MgSnBi2 (P2/m) by r²SCAN+rVV10 → enthalpy of formation 0.02 eV/atom
Ni2SnRuO6 (R3) by r²SCAN+U+rVV10 → enthalpy of formation -1.38 eV/atom
FeNiGe (P63/mmc) by DFT (r2SCAN) → enthalpy of formation -0.13 eV/atom
HfNiAs2 (P-6m2) by r²SCAN+rVV10 → enthalpy of formation -0.73 eV/atom